Relaxed structures from a DFT study of a Si dangling bond (backed by two Si and one O) near the interface of HfO2 on Si(001)

They can include metastable forms and reference structures, such as a clean host or a free molecule. Learned potentials proposed many of the starting structures, and made any amorphous part.

A reaction's end (FH5Hf39O90Si104), relaxed in r2SCAN:
239
Lattice="10.8885 0 0 0 10.8885 0 -0.3885 -0.5417 31.6355" pbc="T T T"
O 1.334 9.333 0.154
O 1.203 4.137 0.266
Si 7.644 8.368 0.37
Si 0.167 10.465 0.4
Si 5.369 10.703 0.422
Si 2.413 3.057 0.532
Si 10.877 5.174 0.65
Si 7.455 3.163 0.725
Si 5.836 4.957 0.717
Si 2.401 8.204 0.675
Si 1.247 1.296 1.671
Si 9.334 9.457 1.685
Si 6.55 1.32 1.836
Si 9.314 4.004 1.918
Si 3.985 4.083 1.92
Si 6.708 6.777 1.885
Si 3.94 9.483 1.867
Si 1.154 6.729 1.961
Si 8.025 -0.041 3.103
Si 10.737 2.582 3.138
Si 2.563 -0.004 3.166
Si 5.293 8.105 3.217
Si 10.639 8.132 3.192
Si 5.23 2.638 3.275
Si 2.598 5.421 3.264
Si 8.063 5.451 3.285
Si 9.368 1.279 4.533
Si 1.204 3.993 4.522
Si 1.169 9.502 4.509
Si 6.678 9.492 4.519
Si 3.888 1.292 4.618
Si 6.641 4.042 4.564
Si 3.926 6.782 4.613
Si 9.397 6.781 4.644
Si 5.304 -0.066 5.91
Si 10.713 -0.061 5.916
Si 2.539 2.671 5.944
Si 8.017 2.664 5.895
Si 5.282 5.392 5.943
Si 10.771 5.376 5.92
Si 2.532 8.146 5.908
Si 8.002 8.143 5.936
Si 1.177 1.306 7.281
Si 6.655 1.304 7.279
Si 3.916 4.029 7.304
Si 9.382 4.025 7.256
Si 1.219 6.75 7.296
Si 6.65 6.766 7.281
Si 3.924 9.475 7.264
Si 9.367 9.478 7.307
Si 2.564 -0.05 8.61
Si 5.29 2.658 8.648
Si 10.725 2.677 8.637
Si 8.026 5.394 8.607
Si 5.272 8.108 8.631
Si 8.005 -0.052 8.665
Si 2.572 5.395 8.676
Si 10.727 8.103 8.653
Si 3.901 1.293 9.998
Si 9.377 1.326 10.004
Si 1.192 4.021 10.023
Si 6.674 4.044 9.974
Si 3.956 6.748 10.025
Si 9.368 6.726 10.008
Si 1.229 9.475 9.982
Si 6.616 9.463 10.008
Si -0.117 -0.03 11.328
Si 8.03 2.708 11.35
Si 7.961 8.057 11.345
Si 5.244 -0.064 11.369
Si 2.556 2.651 11.379
Si 5.32 5.365 11.369
Si 10.731 5.382 11.394
Si 2.588 8.123 11.352
Si 6.598 1.378 12.639
Si 9.368 9.465 12.569
Si 3.953 3.995 12.714
Si 1.264 6.742 12.702
Si 1.208 1.304 12.782
Si 9.374 4.032 12.787
Si 6.649 6.69 12.793
Si 3.904 9.458 12.781
Si 7.998 -0.019 13.826
Si -0.163 8.136 13.925
Si 5.292 2.67 14.131
Si 2.651 5.374 14.075
Si 5.243 8.042 14.124
Si 2.564 -0.047 14.175
Si -0.119 2.7 14.161
Si 8.009 5.336 14.209
Si 6.695 9.522 15.189
Si 9.245 1.291 15.291
Si 9.523 6.745 15.364
Si 1.141 9.415 15.408
Si 1.316 4.068 15.515
Si 3.978 1.276 15.558
Si 6.6 3.99 15.626
Si 3.927 6.693 15.601
Si 8.193 8.3 16.444
Si 2.02 7.623 16.626
Si 10.356 10.597 16.552
Si 5.555 -0.058 16.747
Si 0.386 5.878 16.708
Si 7.687 2.246 16.791
Si 2.912 2.931 16.882
Si 5.111 5.186 17.094
O 9.223 9.466 17.199
O 6.65 1.045 17.322
O 7.226 7.462 17.445
O 4.013 3.999 17.57
F 8.204 5.186 17.627
H 7.823 6.105 17.644
O 10.595 0.433 18.014
H 8.404 2.719 17.989
H 2.222 8.05 18.028
O 5.013 9.839 17.961
O 2.343 2.291 18.272
O 0.094 5.507 18.253
O 5.649 5.809 18.517
Hf 5.963 8.004 19.041
Hf 9.219 10.255 19.299
O 7.683 9.037 19.404
Hf 0.985 1.411 19.465
O 3.898 7.905 19.59
O 1.658 10.3 19.553
Hf 3.664 10.012 19.713
O 10.578 2.868 19.774
O 8.082 0.922 19.883
O 4.344 1.067 19.923
Hf 10.116 4.895 19.923
O 8.609 6.226 19.946
O 5.97 3.045 20.025
Hf 3.945 3.179 20.215
O 10.088 8.779 20.314
Hf 6.824 4.971 20.447
O 2.474 4.569 20.487
O 8.502 3.808 20.629
O 5.466 9.726 20.635
O 6.496 7.15 20.732
O 10.473 0.406 20.783
Hf 6.252 0.877 20.787
O 2.087 1.983 21.067
O 4.808 5.076 21.057
Hf 3.322 6.63 21.139
Hf 8.374 7.883 21.192
Hf 9.196 2.048 21.368
O 0.311 5.299 21.53
Hf 0.845 9.604 21.483
O 1.504 7.668 21.583
O 2.944 10.091 21.642
O 7.575 9.966 21.906
O 7.3 1.972 22.177
O 4.054 2.892 22.245
Hf 1.637 3.834 22.274
O 4.407 7.677 22.336
O 6.896 4.975 22.487
O 9.123 6.397 22.465
O -0.239 2.847 22.557
O 5.234 0.491 22.655
Hf 3.188 0.895 22.751
Hf 5.666 9.138 22.773
O 3.019 5.448 22.933
O 10.159 8.771 22.852
Hf 0.146 6.79 23.005
Hf 5.011 4.551 23.224
O 7.389 8.003 23.242
O 1.064 -0.22 23.264
O 9.203 0.8 23.411
O 2.025 2.29 23.676
Hf 8.598 9.79 23.727
Hf 7.824 6.037 24.031
Hf 0.196 1.504 24.09
Hf 6.78 1.52 24.09
O 0.849 5.066 24.056
O 1.63 7.755 24.349
O 6.009 3.286 24.395
O 3.295 -0.222 24.499
O 5.715 6.023 24.515
O 6.651 10.388 24.464
O 4.946 8.617 24.762
Hf 2.609 6.013 24.95
O 9.938 6.686 24.86
O 3.665 4.263 25.094
O 8.539 4.451 25.22
Hf 1.655 9.602 25.272
O 0.242 2.885 25.543
O 5.112 1.38 25.589
O 8.858 9.644 25.711
O 0.719 0.425 25.797
O 7.987 1.54 25.769
Hf 10.51 4.83 25.775
O 7.641 7.08 25.844
Hf 4.787 10.312 25.898
Hf 5.661 7.284 26.104
Hf 4.367 3.021 26.426
O 1.406 5.677 26.549
O 3.651 6.852 26.492
Hf 9.405 7.796 26.578
O 0.344 8.735 26.737
Hf 7.79 3.311 26.848
O 3.054 9.512 26.788
O 5.933 4.212 26.899
O 6.221 9.222 27.056
Hf 8.005 -0.11 27.317
Hf 0.472 1.849 27.364
O 2.496 2.721 27.352
O 9.768 3.405 27.36
O 9.886 6.017 27.52
O 4.492 0.35 27.941
O 9.815 0.52 27.872
O 7.091 1.723 28.024
Hf 2.329 6.687 28.125
O 6.11 6.753 28.113
O 8.891 8.924 28.222
O 1.432 0.242 28.552
O 7.822 4.346 28.747
O 3.669 5.307 28.686
Hf -0.071 9.743 28.691
O 4.728 2.972 28.765
Hf 3.122 9.95 28.806
Hf 5.854 4.911 28.884
Hf 10.079 4.645 29.026
O 1.641 8.483 29.002
O 0.521 2.995 29.099
O 6.932 -0.422 29.195
Hf 2.496 3.64 29.167
O 1.193 5.388 29.188
O 4.379 8.463 29.246
Hf 6.363 8.498 29.182
Hf 5.632 1.188 29.285
O 7.489 7.35 30.476
O 10.215 10.244 30.523
O 4.435 -0.023 30.652
O 2.782 2.421 30.731
O 5.358 4.861 30.801
H 7.274 2.284 30.88
O 9.771 5.117 30.926
H 2.66 6.985 31.153
O 6.097 9.012 31.569

A reaction's end (FH5Hf39O90Si104), relaxed in r2SCAN:
239
Lattice="10.8885 0 0 0 10.8885 0 -0.3885 -0.5417 31.6355" pbc="T T T"
O 1.331 9.342 0.154
O 1.197 4.142 0.268
Si 7.642 8.374 0.375
Si 0.163 10.473 0.397
Si 5.364 10.705 0.423
Si 2.41 3.065 0.533
Si 10.873 5.182 0.647
Si 7.45 3.172 0.725
Si 5.831 4.966 0.718
Si 2.396 8.212 0.676
Si 1.24 1.306 1.669
Si 9.329 9.468 1.685
Si 6.542 1.33 1.833
Si 9.308 4.016 1.916
Si 3.978 4.096 1.919
Si 6.7 6.787 1.887
Si 3.932 9.492 1.868
Si 1.146 6.74 1.96
Si 8.018 -0.028 3.1
Si 10.731 2.594 3.135
Si 2.555 0.007 3.164
Si 5.286 8.116 3.217
Si 10.632 8.144 3.191
Si 5.223 2.649 3.272
Si 2.591 5.434 3.262
Si 8.056 5.463 3.285
Si 9.36 1.293 4.529
Si 1.195 4.007 4.519
Si 1.161 9.515 4.508
Si 6.67 9.507 4.516
Si 3.879 1.307 4.616
Si 6.632 4.055 4.562
Si 3.917 6.796 4.612
Si 9.388 6.796 4.643
Si 5.295 -0.051 5.907
Si 10.703 -0.046 5.912
Si 2.53 2.686 5.941
Si 8.009 2.679 5.892
Si 5.274 5.407 5.94
Si 10.763 5.391 5.916
Si 2.522 8.161 5.907
Si 7.992 8.16 5.933
Si 1.166 1.322 7.276
Si 6.645 1.322 7.274
Si 3.905 4.046 7.3
Si 9.371 4.041 7.252
Si 1.208 6.766 7.293
Si 6.637 6.786 7.276
Si 3.913 9.492 7.26
Si 9.356 9.495 7.303
Si 2.553 -0.032 8.605
Si 5.28 2.677 8.643
Si 10.714 2.694 8.632
Si 8.017 5.416 8.597
Si 5.257 8.126 8.628
Si 10.715 8.121 8.648
Si 7.993 -0.033 8.661
Si 2.561 5.412 8.672
Si 3.889 1.313 9.991
Si 9.365 1.345 10
Si 1.18 4.039 10.018
Si 6.661 4.074 9.961
Si 9.357 6.744 10.004
Si 3.938 6.77 10.025
Si 1.216 9.494 9.975
Si 6.603 9.483 10.002
Si -0.128 -0.013 11.323
Si 8.02 2.743 11.332
Si 7.947 8.077 11.335
Si 5.227 -0.046 11.363
Si 2.544 2.67 11.372
Si 5.308 5.389 11.363
Si 10.724 5.404 11.391
Si 2.565 8.143 11.353
Si 6.582 1.416 12.609
Si 9.357 9.479 12.56
Si 3.933 4.025 12.706
Si 1.244 6.763 12.714
Si 1.2 1.321 12.775
Si 9.365 4.055 12.78
Si 6.63 6.722 12.786
Si 3.884 9.478 12.777
Si 7.984 0.019 13.781
Si 10.691 8.146 13.942
Si -0.119 2.724 14.149
Si 5.263 2.683 14.109
Si 2.646 5.403 14.085
Si 5.223 8.072 14.124
Si 2.544 -0.034 14.179
Si 8 5.372 14.19
Si 6.681 9.58 15.14
Si 9.258 1.288 15.254
Si 9.481 6.77 15.4
Si 1.12 9.42 15.416
Si 1.31 4.088 15.514
Si 3.959 1.299 15.554
Si 6.568 4.03 15.574
Si 3.925 6.718 15.623
Si 8.119 8.345 16.429
Si 1.997 7.628 16.643
Si 10.332 10.598 16.559
Si 5.548 -0.026 16.733
Si 7.665 2.265 16.674
Si 0.357 5.877 16.717
Si 2.908 2.955 16.887
Si 5.128 5.204 17.105
O 9.18 9.489 17.197
O 6.653 1.105 17.276
H 8.388 5.027 17.332
O 6.994 7.66 17.343
O 4.022 4.014 17.565
H 8.137 5.637 17.674
F 8.455 2.861 17.935
O 10.588 0.433 18.017
H 2.189 8.063 18.045
O 5.009 9.898 17.963
O 0.031 5.451 18.241
O 2.344 2.307 18.276
O 5.716 5.767 18.528
Hf 5.97 8.008 19.046
Hf 9.228 10.237 19.311
O 7.714 8.992 19.419
Hf 0.994 1.4 19.468
O 1.668 10.294 19.545
O 3.902 7.896 19.58
Hf 3.673 10.007 19.708
O 10.597 2.85 19.819
O 8.081 0.891 19.901
O 4.34 1.064 19.934
O 8.591 6.17 19.883
O 5.979 3.022 20.043
Hf 10.122 4.862 19.962
Hf 3.949 3.17 20.222
O 10.11 8.752 20.311
O 2.481 4.557 20.489
Hf 6.834 4.955 20.461
O 5.482 9.722 20.627
O 8.515 3.793 20.687
O 6.514 7.128 20.747
O 10.486 0.383 20.786
Hf 6.251 0.886 20.793
O 2.094 1.968 21.074
O 4.815 5.064 21.061
Hf 3.333 6.62 21.14
Hf 8.381 7.856 21.182
Hf 9.208 2.02 21.39
O 0.339 5.287 21.544
Hf 0.856 9.586 21.483
O 1.518 7.652 21.584
O 2.95 10.076 21.638
O 7.6 9.922 21.905
O 7.306 1.95 22.196
O 4.056 2.881 22.251
Hf 1.653 3.815 22.285
O 4.417 7.669 22.334
O 9.136 6.364 22.439
O 6.898 4.951 22.505
O -0.226 2.833 22.573
O 5.24 0.471 22.657
Hf 3.195 0.874 22.753
Hf 5.69 9.119 22.767
O 3.03 5.439 22.936
O 10.178 8.75 22.855
Hf 0.158 6.776 23.006
Hf 5.014 4.538 23.232
O 1.076 -0.236 23.267
O 7.41 7.976 23.25
O 9.225 0.778 23.404
O 2.039 2.27 23.686
Hf 8.615 9.769 23.724
Hf 7.836 6.02 24.028
Hf 0.209 1.488 24.097
Hf 6.781 1.5 24.104
O 0.861 5.052 24.064
O 1.637 7.742 24.35
O 5.989 3.262 24.417
O 3.303 -0.243 24.501
O 5.725 6.005 24.52
O 6.67 10.368 24.455
O 4.964 8.599 24.761
O 9.939 6.669 24.851
Hf 2.617 6.004 24.953
O 3.665 4.253 25.096
O 8.549 4.432 25.22
Hf 1.662 9.587 25.275
O 0.255 2.871 25.549
O 5.125 1.349 25.598
O 8.868 9.628 25.712
O 0.73 0.409 25.804
O 8 1.527 25.769
Hf 10.519 4.815 25.775
O 7.652 7.058 25.849
Hf 4.79 10.286 25.902
Hf 5.674 7.266 26.105
Hf 4.386 3.008 26.413
O 3.661 6.842 26.494
O 1.413 5.67 26.553
Hf 9.412 7.782 26.579
O 0.353 8.717 26.74
O 3.058 9.496 26.794
Hf 7.802 3.299 26.852
O 5.944 4.202 26.902
O 6.232 9.207 27.058
Hf 8.015 -0.125 27.316
O 2.513 2.706 27.349
Hf 0.484 1.837 27.368
O 9.778 3.392 27.364
O 9.895 6.002 27.518
O 4.5 0.333 27.945
O 9.824 0.507 27.871
O 7.098 1.709 28.021
Hf 2.338 6.68 28.125
O 6.122 6.742 28.117
O 8.9 8.91 28.223
O 1.44 0.231 28.558
O 7.83 4.333 28.749
O 3.68 5.299 28.683
Hf -0.064 9.731 28.693
O 4.739 2.961 28.769
Hf 3.128 9.94 28.814
Hf 5.863 4.899 28.886
Hf 10.094 4.635 29.025
O 1.646 8.473 29.008
O 0.536 2.986 29.099
O 6.941 -0.434 29.197
Hf 2.512 3.631 29.161
O 1.205 5.379 29.189
O 4.384 8.449 29.247
Hf 6.368 8.488 29.181
Hf 5.64 1.176 29.283
O 7.493 7.352 30.485
O 10.211 10.245 30.52
O 4.43 -0.031 30.649
O 2.786 2.426 30.737
O 5.359 4.867 30.801
H 7.271 2.294 30.88
O 9.772 5.122 30.92
H 2.659 6.992 31.157
O 6.093 9.014 31.575

A reaction's end (FH5Hf39O90Si104), relaxed in r2SCAN:
239
Lattice="10.8885 0 0 0 10.8885 0 -0.3885 -0.5417 31.6355" pbc="T T T"
O 1.324 9.335 0.153
O 1.194 4.137 0.267
Si 7.638 8.37 0.372
Si 0.16 10.471 0.397
Si 5.358 10.7 0.418
Si 2.408 3.062 0.533
Si 10.872 5.178 0.649
Si 7.446 3.167 0.723
Si 5.83 4.962 0.716
Si 2.391 8.207 0.675
Si 1.238 1.302 1.67
Si 9.325 9.464 1.682
Si 6.537 1.324 1.829
Si 9.305 4.011 1.915
Si 3.976 4.093 1.919
Si 6.697 6.782 1.886
Si 3.928 9.487 1.867
Si 1.144 6.735 1.962
Si 8.012 -0.034 3.098
Si 10.727 2.588 3.135
Si 2.552 0.001 3.165
Si 5.282 8.11 3.216
Si 10.627 8.139 3.189
Si 5.219 2.643 3.271
Si 2.588 5.428 3.264
Si 8.052 5.456 3.284
Si 9.355 1.287 4.529
Si 1.191 4.001 4.519
Si 1.156 9.508 4.508
Si 6.665 9.501 4.515
Si 3.876 1.3 4.615
Si 6.628 4.048 4.562
Si 3.913 6.791 4.613
Si 9.384 6.79 4.642
Si 5.291 -0.058 5.906
Si 10.698 -0.053 5.912
Si 2.525 2.679 5.94
Si 8.004 2.671 5.894
Si 5.269 5.399 5.941
Si 10.758 5.384 5.916
Si 2.517 8.153 5.908
Si 7.987 8.152 5.932
Si 1.161 1.316 7.276
Si 6.64 1.313 7.275
Si 3.9 4.038 7.301
Si 9.367 4.036 7.252
Si 1.202 6.758 7.294
Si 6.633 6.779 7.277
Si 3.909 9.485 7.261
Si 9.35 9.487 7.303
Si 2.548 -0.039 8.606
Si 5.274 2.668 8.644
Si 10.709 2.688 8.632
Si 8.011 5.409 8.6
Si 5.253 8.119 8.629
Si 10.709 8.112 8.649
Si 7.987 -0.044 8.662
Si 2.555 5.403 8.673
Si 3.884 1.304 9.996
Si 9.359 1.338 9.996
Si 1.176 4.028 10.022
Si 6.656 4.063 9.962
Si 9.351 6.736 10.008
Si 3.934 6.76 10.023
Si 1.21 9.486 9.974
Si 6.598 9.472 10.007
Si -0.134 -0.018 11.318
Si 8.014 2.731 11.334
Si 2.562 8.135 11.349
Si 7.94 8.066 11.345
Si 5.224 -0.053 11.367
Si 2.539 2.659 11.382
Si 5.299 5.376 11.361
Si 10.716 5.392 11.393
Si 6.573 1.412 12.616
Si 9.346 9.486 12.557
Si 3.931 4.013 12.714
Si 1.238 6.757 12.707
Si 1.188 1.308 12.781
Si 9.359 4.042 12.782
Si 6.621 6.698 12.79
Si 3.879 9.467 12.776
Si 7.979 0.023 13.791
Si 10.691 8.152 13.924
Si 5.269 2.682 14.127
Si 2.64 5.399 14.082
Si 5.216 8.056 14.12
Si 2.537 -0.048 14.18
Si -0.135 2.706 14.16
Si 7.983 5.339 14.198
Si 6.678 9.56 15.131
Si 9.232 1.291 15.285
Si 9.47 6.767 15.354
Si 1.117 9.403 15.419
Si 1.316 4.067 15.508
Si 3.959 1.282 15.55
Si 6.597 3.982 15.621
Si 3.925 6.699 15.625
Si 8.121 8.331 16.422
Si 10.329 10.59 16.551
Si 5.532 -0.064 16.727
Si 0.348 5.874 16.658
Si 1.997 7.61 16.654
Si 7.671 2.226 16.794
Si 2.92 2.942 16.886
Si 5.145 5.189 17.104
O 9.182 9.473 17.195
O 6.626 1.031 17.316
O 6.988 7.663 17.336
O 4.029 4.002 17.575
F 8.297 5.013 17.552
H 9.213 5.289 17.742
O 10.592 0.42 18.013
H 8.383 2.65 18.008
O 4.976 9.858 17.951
O -0.215 5.44 18.142
H 2.164 8.031 18.063
O 2.346 2.308 18.279
O 5.692 5.78 18.534
Hf 5.966 8.006 19.028
Hf 9.225 10.234 19.302
O 7.712 8.994 19.419
Hf 0.992 1.397 19.461
O 1.67 10.296 19.546
O 3.896 7.9 19.586
Hf 3.675 10.009 19.706
O 10.58 2.853 19.777
O 8.091 0.904 19.892
O 4.34 1.071 19.928
O 8.625 6.183 19.93
O 5.983 3.03 20.033
Hf 10.127 4.855 20.018
Hf 3.949 3.18 20.199
O 10.11 8.761 20.316
Hf 6.834 4.972 20.429
O 2.477 4.567 20.472
O 5.484 9.733 20.624
O 8.523 3.798 20.685
O 6.518 7.129 20.731
O 10.487 0.388 20.784
Hf 6.254 0.891 20.779
O 4.818 5.07 21.048
O 2.088 1.974 21.067
Hf 3.342 6.631 21.141
Hf 8.382 7.86 21.184
Hf 9.211 2.01 21.392
Hf 0.859 9.594 21.484
O 0.363 5.295 21.565
O 1.522 7.661 21.586
O 2.954 10.081 21.639
O 7.601 9.941 21.905
O 7.311 1.955 22.184
O 4.036 2.904 22.238
Hf 1.684 3.817 22.294
O 4.43 7.677 22.332
O 6.906 4.975 22.483
O 9.154 6.375 22.456
O 5.242 0.49 22.65
O -0.211 2.838 22.555
Hf 3.198 0.882 22.746
Hf 5.693 9.136 22.764
O 3.042 5.448 22.937
O 10.188 8.764 22.865
Hf 0.173 6.789 23.022
Hf 5.029 4.55 23.217
O 7.414 7.986 23.242
O 1.082 -0.222 23.264
O 9.228 0.79 23.399
O 2.047 2.276 23.692
Hf 8.618 9.777 23.723
Hf 7.843 6.025 24.025
Hf 0.214 1.499 24.095
Hf 6.788 1.509 24.097
O 0.875 5.058 24.073
O 6.007 3.273 24.389
O 1.652 7.749 24.355
O 3.31 -0.233 24.497
O 5.732 6.012 24.516
O 6.669 10.376 24.45
O 4.967 8.608 24.759
O 9.955 6.679 24.862
Hf 2.631 6.006 24.96
O 3.676 4.255 25.098
O 8.557 4.441 25.221
Hf 1.668 9.597 25.274
O 0.257 2.88 25.547
O 5.132 1.365 25.593
O 8.867 9.637 25.711
O 0.734 0.42 25.8
O 8.002 1.533 25.767
Hf 10.529 4.826 25.781
O 7.66 7.069 25.84
Hf 4.795 10.298 25.898
Hf 5.682 7.276 26.1
Hf 4.384 3.011 26.423
O 3.672 6.85 26.498
O 1.425 5.679 26.561
Hf 9.418 7.791 26.58
O 0.355 8.733 26.736
O 3.063 9.508 26.79
Hf 7.809 3.303 26.852
O 5.95 4.2 26.899
O 6.234 9.214 27.056
Hf 8.019 -0.12 27.319
Hf 0.487 1.845 27.368
O 2.514 2.712 27.352
O 9.786 3.402 27.364
O 9.902 6.013 27.523
O 4.505 0.341 27.942
O 9.828 0.516 27.87
O 7.105 1.713 28.024
Hf 2.354 6.688 28.133
O 6.13 6.744 28.111
O 8.905 8.92 28.223
O 1.444 0.239 28.555
O 7.837 4.337 28.748
O 3.689 5.3 28.684
Hf -0.06 9.74 28.694
O 4.743 2.964 28.769
Hf 3.132 9.949 28.813
Hf 5.87 4.903 28.884
Hf 10.101 4.644 29.028
O 1.648 8.483 29.006
O 0.54 2.993 29.1
O 6.94 -0.433 29.198
Hf 2.514 3.637 29.166
O 1.214 5.387 29.194
O 4.376 8.441 29.232
Hf 6.362 8.489 29.18
Hf 5.646 1.18 29.285
O 7.488 7.349 30.48
O 10.213 10.251 30.519
O 4.426 -0.038 30.64
O 2.787 2.425 30.737
O 5.364 4.865 30.798
H 7.266 2.29 30.877
O 9.774 5.124 30.922
H 2.654 6.988 31.155
O 6.085 9.008 31.567

A reaction's end (FH5Hf39O90Si104), relaxed in r2SCAN:
239
Lattice="10.8885 0 0 0 10.8885 0 -0.3885 -0.5417 31.6355" pbc="T T T"
O 1.331 9.342 0.154
O 1.196 4.142 0.268
Si 7.642 8.374 0.375
Si 0.163 10.473 0.397
Si 5.364 10.706 0.423
Si 2.409 3.066 0.533
Si 10.873 5.182 0.647
Si 7.45 3.172 0.725
Si 5.831 4.966 0.718
Si 2.396 8.212 0.676
Si 1.24 1.306 1.669
Si 9.329 9.469 1.685
Si 6.542 1.33 1.833
Si 9.308 4.016 1.916
Si 3.978 4.096 1.919
Si 6.7 6.787 1.887
Si 3.932 9.492 1.868
Si 1.146 6.74 1.96
Si 8.018 -0.028 3.099
Si 10.731 2.594 3.135
Si 2.555 0.007 3.164
Si 5.286 8.116 3.217
Si 10.632 8.144 3.191
Si 5.223 2.649 3.272
Si 2.591 5.434 3.262
Si 8.056 5.463 3.285
Si 9.36 1.294 4.529
Si 1.195 4.007 4.519
Si 1.161 9.515 4.508
Si 6.67 9.508 4.516
Si 3.879 1.307 4.616
Si 6.632 4.055 4.561
Si 3.917 6.797 4.612
Si 9.388 6.796 4.643
Si 5.295 -0.051 5.906
Si 10.703 -0.046 5.912
Si 2.529 2.686 5.941
Si 8.009 2.679 5.892
Si 5.273 5.407 5.94
Si 10.763 5.391 5.916
Si 2.522 8.161 5.907
Si 7.991 8.16 5.932
Si 1.166 1.323 7.276
Si 6.645 1.322 7.274
Si 3.905 4.046 7.3
Si 9.371 4.042 7.252
Si 1.208 6.766 7.293
Si 6.637 6.787 7.276
Si 3.913 9.493 7.26
Si 9.355 9.496 7.303
Si 2.554 -0.032 8.605
Si 5.28 2.678 8.643
Si 10.714 2.694 8.632
Si 8.017 5.417 8.597
Si 5.257 8.127 8.628
Si 10.715 8.121 8.648
Si 7.993 -0.033 8.66
Si 2.561 5.413 8.672
Si 3.889 1.314 9.991
Si 9.365 1.345 9.999
Si 1.18 4.039 10.018
Si 6.661 4.074 9.961
Si 9.357 6.745 10.004
Si 3.938 6.77 10.024
Si 1.216 9.494 9.975
Si 6.603 9.483 10.002
Si -0.128 -0.013 11.322
Si 8.02 2.743 11.332
Si 7.947 8.078 11.335
Si 5.227 -0.045 11.363
Si 2.544 2.67 11.372
Si 5.308 5.39 11.363
Si 10.724 5.404 11.391
Si 2.566 8.144 11.353
Si 6.582 1.417 12.608
Si 9.356 9.48 12.559
Si 3.932 4.026 12.705
Si 1.244 6.764 12.713
Si 1.2 1.321 12.775
Si 9.365 4.056 12.779
Si 6.63 6.723 12.786
Si 3.884 9.479 12.777
Si 7.983 0.02 13.781
Si 10.691 8.146 13.941
Si -0.119 2.725 14.149
Si 5.263 2.684 14.109
Si 2.646 5.404 14.085
Si 5.223 8.072 14.124
Si 2.544 -0.033 14.178
Si 8 5.373 14.189
Si 6.681 9.581 15.14
Si 9.258 1.288 15.254
Si 9.481 6.771 15.4
Si 1.12 9.421 15.416
Si 1.31 4.089 15.514
Si 3.96 1.3 15.553
Si 6.568 4.031 15.573
Si 3.925 6.719 15.623
Si 8.119 8.345 16.428
Si 1.997 7.629 16.643
Si 10.332 10.599 16.558
Si 5.548 -0.025 16.733
Si 7.665 2.266 16.674
Si 0.357 5.878 16.717
Si 2.908 2.955 16.887
Si 5.129 5.204 17.105
O 9.179 9.489 17.197
O 6.653 1.106 17.276
H 8.39 5.036 17.326
O 6.993 7.661 17.342
O 4.022 4.015 17.565
H 8.133 5.639 17.677
F 8.455 2.863 17.935
O 10.588 0.433 18.016
H 2.189 8.064 18.044
O 5.009 9.899 17.963
O 0.032 5.451 18.241
O 2.345 2.307 18.276
O 5.717 5.767 18.528
Hf 5.97 8.008 19.046
Hf 9.228 10.237 19.31
O 7.714 8.992 19.419
Hf 0.995 1.4 19.467
O 1.669 10.294 19.544
O 3.902 7.895 19.58
Hf 3.673 10.007 19.708
O 10.597 2.85 19.819
O 8.082 0.891 19.901
O 4.34 1.064 19.934
O 8.591 6.17 19.883
O 5.979 3.022 20.043
Hf 10.123 4.862 19.961
Hf 3.949 3.17 20.222
O 10.11 8.752 20.31
O 2.481 4.557 20.489
Hf 6.834 4.955 20.461
O 5.482 9.722 20.627
O 8.516 3.793 20.687
O 6.514 7.128 20.747
O 10.486 0.383 20.785
Hf 6.251 0.885 20.793
O 2.094 1.968 21.073
O 4.815 5.064 21.06
Hf 3.333 6.62 21.139
Hf 8.382 7.856 21.181
Hf 9.208 2.02 21.39
O 0.339 5.286 21.544
Hf 0.856 9.586 21.482
O 1.518 7.652 21.584
O 2.95 10.076 21.638
O 7.6 9.922 21.904
O 7.307 1.95 22.196
O 4.056 2.881 22.251
Hf 1.653 3.815 22.285
O 4.416 7.669 22.333
O 9.135 6.364 22.438
O 6.898 4.951 22.505
O -0.226 2.833 22.573
O 5.24 0.47 22.657
Hf 3.195 0.873 22.752
Hf 5.69 9.119 22.767
O 3.03 5.439 22.936
O 10.178 8.75 22.854
Hf 0.158 6.776 23.006
Hf 5.013 4.538 23.232
O 1.076 -0.236 23.267
O 7.41 7.976 23.25
O 9.225 0.777 23.403
O 2.039 2.27 23.686
Hf 8.615 9.769 23.724
Hf 7.836 6.02 24.028
Hf 0.21 1.487 24.097
Hf 6.781 1.5 24.104
O 0.861 5.052 24.064
O 1.637 7.742 24.349
O 5.989 3.261 24.417
O 3.303 -0.244 24.501
O 5.725 6.005 24.52
O 6.67 10.368 24.455
O 4.964 8.599 24.761
O 9.939 6.669 24.851
Hf 2.617 6.004 24.953
O 3.665 4.253 25.096
O 8.548 4.432 25.22
Hf 1.662 9.587 25.274
O 0.255 2.871 25.549
O 5.125 1.349 25.598
O 8.868 9.628 25.712
O 0.73 0.409 25.804
O 8 1.527 25.769
Hf 10.519 4.815 25.774
O 7.652 7.058 25.849
Hf 4.789 10.286 25.902
Hf 5.674 7.266 26.105
Hf 4.386 3.009 26.413
O 3.661 6.842 26.494
O 1.413 5.67 26.553
Hf 9.412 7.782 26.579
O 0.353 8.717 26.74
O 3.058 9.496 26.794
Hf 7.802 3.299 26.852
O 5.944 4.202 26.902
O 6.232 9.207 27.058
Hf 8.015 -0.125 27.316
O 2.513 2.706 27.348
Hf 0.484 1.837 27.368
O 9.778 3.392 27.364
O 9.895 6.002 27.518
O 4.5 0.333 27.945
O 9.824 0.507 27.871
O 7.098 1.709 28.021
Hf 2.338 6.68 28.125
O 6.121 6.742 28.117
O 8.9 8.91 28.222
O 1.439 0.231 28.558
O 7.83 4.333 28.749
O 3.68 5.299 28.683
Hf -0.064 9.731 28.693
O 4.739 2.961 28.769
Hf 3.128 9.94 28.814
Hf 5.863 4.899 28.886
Hf 10.094 4.636 29.025
O 1.646 8.473 29.008
O 0.536 2.986 29.099
O 6.941 -0.434 29.197
Hf 2.512 3.631 29.16
O 1.205 5.379 29.189
O 4.384 8.449 29.247
Hf 6.367 8.488 29.181
Hf 5.64 1.176 29.283
O 7.492 7.352 30.485
O 10.211 10.245 30.519
O 4.43 -0.03 30.649
O 2.786 2.426 30.737
O 5.359 4.867 30.801
H 7.271 2.294 30.88
O 9.772 5.123 30.92
H 2.659 6.992 31.157
O 6.093 9.015 31.574
